HSE06 gives ScTaPt4Ga2 (space group P-6m2) (in the ScTaNi4Ga2 lattice) a calculated band gap of 0.00 eV. TASK gives Sn2WMoTe8 (space group P3m1) a density of states within about 0.4 eV of the Fermi level of 0.344 states/eV per atom. r²SCAN predicts that InBAs2 (space group Cm) has a density of 5.516 g/cm³, a mean distance to the nearest neighbour of 2.246 Å, a lattice constant a of 13.38 Å, a lattice constant b of 7.900 Å, a lattice constant c of 6.612 Å and a β of the conventional cell of 108.3 °. r²SCAN gives NaCdF3 (space group R3c) an energy of formation of -2.67 eV/atom. PBEsol gives Mn4CuC2As (space group P-6m2) a bulk modulus of 184 GPa. PBEsol+D3(BJ) gives C2H6N4Se2 (space group P21/c) (+1.5% biaxial strain in the (001) plane) a mean electron mass of 3.16 m_e. PBEsol gives Cd3SbI3 (space group Pm) a lowest optical phonon at the zone centre (negative if imaginary) of 18.35 cm⁻¹. LDA predicts that Na2Bi2O2SSe (space group P4mm) has an energy of formation of -1.18 eV/atom. r²SCAN gives MgTiIrAl (space group F-43m) a calculated smallest direct gap of 1.483 eV. MACE-MPA-0 (machine-learned potential) predicts that Cs4TiVF10 (space group C2/m) has a shear modulus (Hill average) of 7.58 GPa, a Young's modulus (Hill average) of 20.77 GPa, a Poisson's ratio (Hill average) of 0.369, a longitudinal speed of sound in a polycrystal of 3.067 km/s, a transverse speed of sound in a polycrystal of 1.397 km/s and an elastic Debye temperature of 167.6 K. SevenNet-0 (machine-learned potential) predicts that Mn8Ge (space group I4/mmm) has an energy of formation of -0.01 eV/atom. HSE06 gives YFeIn (space group C2/m) (at 8 GPa) (remark: doubtful: it relaxed to a cell whose proportions differ from the given one's by over 8%) a calculated band gap of 0.00 eV. r²SCAN gives LiO2 (space group Pnnm) a density of states within about 0.2 eV of the Fermi level of 0.536 states/eV per atom. r²SCAN0 gives CaSnBi2O8 (space group Imm2) (remark: doubtful: it includes the strain energy of another functional's geometry) an energy relative to the Cmmm order of 49.40 meV/atom. PET-OMat-S (machine-learned potential) predicts that Mn3Pb (space group Pm-3m) (remark: not the ground state; without LO-TO splitting) has a top optical phonon of 191 cm-1. r²SCAN+D3(BJ) predicts that C2N2Te (space group Cmce) has an energy of formation of 0.66 eV/atom. PBEsol gives NbRu2Al3 (space group P4/mmm) (sheared by +2.25% between the [001] and [100] axes) a density of states within about 0.2 eV of the Fermi level of 0.742 states/eV per atom, an energy relative to the unstrained cell of 2.793 meV/atom and a shear stress of 2.806 GPa. r²SCAN+rVV10 predicts that HgSnSeTe (space group P4/mmm) has a density of states within about 0.2 eV of the Fermi level of 0.339 states/eV per atom, a mean Fermi velocity of 7.317 10⁵ m/s and an energy relative to the Amm2 structure of -93.74 meV/atom. HSE06 predicts that Al2B6P2Sb5As (space group Cm) has a calculated band gap of 0.00 eV. PBEsol predicts that NaLi2Ba3SbBi2 (space group Amm2) has a calculated band gap of 0.58 eV. PBEsol gives Hf2CrMn (space group Fm-3m) (uniaxially strained by -2% along [111]) a density of states within about 0.2 eV of the Fermi level of 1.125 states/eV per atom, a mean Fermi velocity of 3.398 10⁵ m/s, a spin polarisation near the Fermi level of -67.89 %, a largest spin moment on one atom of 1.688 μB, an energy relative to the unstrained cell of 3.315 meV/atom and a uniaxial stress, positive in tension of -3.222 GPa. r²SCAN predicts that HgBe7S6Se2 (space group P3m1) has an energy of formation of -0.96 eV/atom. PBEsol gives Cd2Zn3Te2O3 (space group P1) a lowest optical phonon at the zone centre (negative if imaginary) of 61.03 cm⁻¹. r²SCANh gives MgGeZnSe3 (space group P3m1) a calculated band gap of 0.65 eV.